First-principles data

According to r2SCAN on HSE06 geometries, the La_Zr-Ti_Hf associate in HfZrO₄ [No. 7] (polar orthorhombic phase, Hf and Zr in alternate (001) planes, charge 0, spin 1/2, about C1 symmetry, nucleus: Ti with 7 O at 1.82 to 2.59 Å, part of the defect, 2.59 Å from the atom with the most spin) (remark: not checked against measurements; a lower, rearranged state exists) has a C_Q(⁴⁷Ti) of -24.1 MHz.